Calculated properties

When Cu-site Zn paired with interstitial H (Zn_Cu–H_i) in cubic cuprous oxide [#224] (in its lowest form at each charge) is calculated with DD-r2SCAN (remark: the supercell may bias an open shell's anisotropy; not checked against measurements), the minimum dE_f/dε over defect orientations for biaxial tensile strain in the (001) plane, q = -1, E_F at the VBM is -31 meV/%, the max. slope of formation energy vs. (001) biaxial tensile strain across orientational variants of the defect, q = -1, E_F = VBM is 33 meV/%, the rate of change of the formation energy with uniaxial-stress tensile strain along [110], q = -1, Fermi energy at the valence band edge, lowest value over orientations is -27 meV/% and the max ∂E_form/∂ε for [110] uniaxial stress, tension positive, maximum taken over orientations, charge state q = -1, ε_F = VBM is 33 meV/%. When Hf-site La paired with O-site N (La_Hf–N_O) in monoclinic hafnium oxide [#14] (charge -1, spin 1/2, on the O site with 4 Hf at a mean 2.20 Å, about C1 symmetry, nucleus: Hf with 6 O at 2.04 to 2.29 Å and 1 N at 2.22 Å, 2.22 Å from the atom with the most spin) is calculated with PBEsol on HSE06 geometries (remark: this charge is never the stable one; the isotropic part lacks core polarization), the isotropic hyperfine coupling constant of ¹⁷⁷Hf is -9.32 MHz and the dipolar ¹⁷⁷Hf hyperfine coupling constant T (A∥ = a_iso + 2T) is 1.15 MHz. When an F atom (bonded to Ir of the surface) of the adsorbed product of the step WF6 → WF5* + F* on clean (111) surface of iridium (coverage 0.98 per nm²) is calculated with r2SCAN ΔSCF on r2SCAN+rVV10 geometries (remark: not checked against measurements; the product may have lower forms), the BE(F 1s) + Φ(adsorbate-free surface) − BE(F 1s, F bonded to W in WF6 gas) is -6.11 eV, the F 1s BE shift, initial-state part (adsorbate-free surface WF added, reference: F bonded to W in gas-phase WF6) is -2.65 eV and the electronic relaxation part of the work-function-corrected fluorine 1s XPS shift vs. F attached to W in WF6 vapour (Φ of the adsorbate-free surface added) is -3.46 eV. When interstitial H in non-crystalline Ga-Sn oxide of metal ratio Ga:Sn = 1:1 (charge +1, as a hydroxyl whose O is bonded to Ga at 1.95 Å, Sn at 2.19 Å, with the next O 2.28 Å from H) is calculated with r²SCAN (remark: a learned potential made the glass; this method's wavenumbers just missed their lab check), the harmonic O-H stretching frequency is 3740 cm-1, the length of the O–H bond is 0.967 Å and the Bader net charge on hydrogen is 0.61 e. When the aqueous [Ge(C2H2O3)(OH)3]⁻ ion (trigonal bipyramidal, singlet, ligand bound by 1 alcohol O and 1 carboxyl O; ligand, in any protonation state: glycolate) is calculated with ωB97M-V/SMD//B3LYP-D4 with no outer waters, the Wiberg bond order, Ge to the alcoholic O of the ligand is 0.67, the Ge–O(carboxyl) Wiberg bond index is 0.40, the smallest WBI between Ge and coordinated OH⁻ is 0.65 and the max Wiberg BO for Ge–hydroxo bonds is 0.72. When the gas-phase insertion Mo((CH3)3CN)2Cl2 + SiCl2 → Mo((CH3)3CN)2(SiCl3)Cl is calculated with ωB97X-D3(BJ), the ΔS_r(T = 298 K, P = 1 bar) is -183.2 J/(mol K) and the vibrational zero-point term in Δ_rH is 6.5 kJ mol⁻¹. When an O atom (neighbours Ga at 1.85 Å (which has 4 O), Ga at 1.88 Å (4 O), Ga at 1.98 Å (4 O); 5.57 Å from the defect) at an O vacancy (charge +1; the missing O was bonded to 3 Ga; nearest metals Ga at 1.9 Å, Ga at 2.2 Å, Ga at 3.1 Å, Ga at 3.1 Å and Ga at 3.2 Å) in amorphous Ga2O3 is calculated with r²SCAN (remark: not checked against measurements; a learned potential made the glass; this form is never the stable one in HSE06), the isotropic hyperfine interaction constant of the ¹⁷O nucleus is -153 MHz, the smallest-magnitude ¹⁷O A-tensor principal component is -138 MHz, the principal ¹⁷O HFCC (middle in magnitude) is -139 MHz and the largest-magnitude principal value of the ¹⁷O hyperfine tensor is -182 MHz. We ran RPBE//rev-vdW-DF2 on the reaction Mo(PF3)6* → Mo(PF3)5* + PF3* on Si-terminated tetragonal MoSi2(112) precovered with 2.4 Cl per nm² (1.65 nm² cell) and found that its E_TS relative to the gas-phase reactant is 2.11 eV and its difference in gas-referenced transition-state energy between the covered and clean surfaces (covered − clean) is 0.14 eV. When Pd in place of one N atom in the top plane of the TiN(100) surface (Pd relaxes off the site) is calculated with rev-vdW-DF2 (remark: this method missed its lab check on pure metals), the substitution energy E_sub, Pd on N site, μ_Pd = μ(bulk Pd), μ_N = μ(NH3, gas) − 3/2 μ(H2) is 1.79 eV and the segregation energy relative to the equivalent site 4.3 Å below the surface (negative if this site is favored) is -4.47 eV. When an O vacancy near the interface of Al2O3 on In-terminated InAs(001) (0.4 Å into the amorphous Al2O3 from interface 1, the upper cation-terminated (001) face of InAs against Al2O3, total charge +1, reaction: H in the O vacancy → the vacancy + H on a nearby anion) is calculated with r²SCAN (remark: one path at one site in one model; an end point may not be fully relaxed; may include a change elsewhere in the stack; only H's modes are counted; not checked against measurements), the zero-point energy of the transition state minus that of the reactant state, with hydrogen is -0.033 eV, the ΔZPE of the forward barrier for D is -0.023 eV, the change in reverse barrier height due to zero-point energy, H case is -0.216 eV, the ZPE correction to the reverse activation energy (D) is -0.153 eV, the ZPE correction to the reaction energy (H) is 0.183 eV and the ZPE correction to the reaction energy (D) is 0.130 eV. When Ga diffusion in bulk Cu is calculated with GGA-PBEsol (remark: the same calculation in r2SCAN missed its lab check), the excess energy of Ga on a substitutional site over the most favorable Ga configuration there is 0.00 eV and the energy of the Ga_Cu–V_Cu pair relative to the most stable Ga state there is 1.13 eV. When Si(111) slab with Br surface coverage of 3.9 atoms per square nanometre, built from the bare (2×2) surface with adatoms and rest atoms (1.53 nm² cell) is calculated with r2SCAN+rVV10, the q_Si from Bader analysis before modification, averaged over surface Si that will bond to 1 added Br is 0.24 e, the post-modification mean Bader charge of surface Si bound to 1 added Br is 0.63 e, the mean Si–Si back-bond length before modification, for back bonds that stay intact, surface Si bonded to 1 of the added Br is 2.410 Å and the post-modification average Si–Si back-bond distance (unbroken bonds) at surface Si sites with 1 added Br is 2.437 Å. When an O atom (in Cl3OW; bonded to W, and to Mo of the surface) of reacted WOCl4 (split into Cl3OW (on Mo) and Cl (on Mo)) on clean (110) surface of molybdenum (coverage 0.89 per nm²) is calculated with PBEsol ΔSCF on r2SCAN+rVV10 geometries (remark: its lab check passed, but had no case like this; other products may be lower), the O 1s core-level binding energy relative to E_F (calibrated against one experimental peak) is 530.42 eV. We ran G0W0@ωB97X-D3(BJ)//ωB97X-D3(BJ) on gaseous Ir(acac)(C2H4) (name: (acetylacetonato)(ethylene)iridium) (remark: not checked against measurements) and found that its binding energy of the occupied level numbered 7 from the HOMO, degenerate sets counted once is 11.2 eV, its binding energy of the occupied level numbered 8 from the HOMO, degenerate sets counted once is 11.8 eV, its binding energy of the occupied level numbered 9 from the HOMO, degenerate sets counted once is 12.3 eV, its binding energy of the occupied level numbered 10 from the HOMO, degenerate sets counted once is 12.9 eV, its binding energy of the occupied level numbered 11 from the HOMO, degenerate sets counted once is 13.4 eV and its binding energy of the occupied level numbered 12 from the HOMO, degenerate sets counted once is 13.9 eV. When the reaction O-H* + (O)2SiH(NMe2)* → (O)3SiH* + HNMe2 (later ligand exchange; following O-H* + SiH(NMe2)3 → O-SiH(NMe2)2* + HNMe2 and then O-H* + O-SiH(NMe2)2* → (O)2SiH(NMe2)* + HNMe2; the grafted Si is bonded to two O of the surface) on hydroxylated α-Al2O3(0001), with 15.3 bridging OH per nm² (1.37 nm² cell) is calculated with r2SCAN+rVV10 (remark: so low a frequency is only rough), the transition-state ν_imag (lower bound) is 198 cm-1. We ran PBE0-D3(BJ)//ωB97X-D3(BJ) on the reaction of WOCl4 with PH3 to form WO(PH2)Cl3 and HCl in the gas phase (remark: the same calculation in ωB97M-V missed its lab check on transition metals' reaction enthalpies) and found that its enthalpy change of the reaction at 298 K is 50.9 kJ mol⁻¹. We ran DD-r2SCAN on Mg-site Ga (Ga_Mg) in cubic magnesium oxide [#225] (net spin 1 μB at charge 0 and 0 μB at charge -1) (remark: one charge is never the lowest (negative U)) and found that its mass-weighted atomic displacement between the relaxed 0 and -1 charge states is 1.51 amu^½ Å and its maximum ionic displacement between the 0 and -1 charge states is 0.14 Å. When SiH3 adsorbed on Si-terminated IrSi(011) (axes b < a < c) precovered with 7.6 Si per nm² (1.57 nm² cell) is calculated with rev-vdW-DF2 (remark: this method missed its lab check on clean surfaces; an adsorbed state may be short-lived), the shift in adsorption energy vs. the clean surface (positive if weaker) is 0.73 eV. When GaN:Sr,Hf (12.5 and 12.5 cat%, respectively), layered hexagonal structure with the layers fixed flat (stress-free, one quasi-random Ga36Sr6Hf6N48 cell) is calculated with HSE06 on r2SCAN+rVV10 geometries (remark: not checked against measurements), the VBO vs. wurtzite phase, anion-site alignment is -0.16 eV and the conduction-band offset relative to the wurtzite phase, aligned at the anions is -0.07 eV. We ran GGA-PBEsol on layered hexagonal (held flat) AlN with In on 4.17% of the cation sites and La on 4.17% of the cation sites (stress-free, one quasi-random Al44In2La2N48 cell) (remark: not checked against measurements) and found that its energy relative to the wurtzite-type (B4) structure is 232.9 meV per formula unit. We ran CCSD(T)//ωB97X-D3(BJ) on the gas-phase dissociation ScCl2(OSiMe3) → ScCl2 + OSiMe3 (remark: not checked against measurements) and found that its bond strength (BDE, 0 K) is 6.31 eV. When the reaction CuCl* → Cu* + Cl* on Al/Cu-terminated η2-CuAl(001) (axes b < c < a) is calculated with optB88-vdW//rev-vdW-DF2 (remark: this method puts whole depositions too far uphill), the energy change of the surface reaction, each species adsorbed on its own is 0.14 eV. We ran ωB97M-V/SMD//B3LYP-D4 on the fifth transition state in the aqueous cleavage of the Ge-O bond of GeF3-OSi(OH)3 (a cluster model of a silicate of Ge) by H3PO4 (3 further explicit waters, etchant at 1 mol/L, associative path; at this point: H transfer) and found that its WBI of the Ge–O bond to the leaving group is 0.42, its partial charge on the central Ge from IAO population analysis is 1.83 e and its leaving-oxygen IAO charge is -0.83 e. We ran HSE06 on r2SCAN geometries on an O atom (bonded to 2 In, 1 Ga and 1 Zn at 1.87 to 2.18 Å) in a-In–Ga–Zn–O with cation ratio In:Ga:Zn = 10:1:1 (defect-free, quenched sample 5) (remark: such values missed their lab check; a learned potential made the glass) and found that its ¹⁷O quadrupole coupling C_Q (eQV_zz/h) is 3.30 MHz.